Computed values

- rhombohedral CsLuS₂ (R-3m): hybrid DFT (HSE06) calculated band gap E_g 2.96 eV
- K2MnCrO4 (Pc): r²SCAN+U net magnetization 0.38 μB/atom
- cubic Zn₄Cr₃O₁₃ (P-43m): r²SCAN+U crystal density 1.99 g/cm³, decomposition energy (negative if stable) 94 meV atom⁻¹
- cubic Hf₃PtN (Pm-3m): DFT (PBE) V/N 16.8 Å³/atom
- trigonal V₃Ga₂B₄ (P-3m1): DFT (PBE) crystal density 5.82 g/cm³, energy of cohesion 5.73 eV atom⁻¹, density of states at the Fermi energy 0.56 per eV per atom
- orthorhombic ZnCoMn₂F₈ (Immm): DFT (PBE) ΔE_f -2.16 eV atom⁻¹
- cubic UMgRu₂ (Fm-3m): DFT (PBE) crystal density 11.16 g/cm³, energy of cohesion 5.50 eV atom⁻¹, density of states at the Fermi energy 1.91 per eV per atom
- V5MoSi2 (P42/mcm): DFT (PBE) V/N 13.3 Å³/atom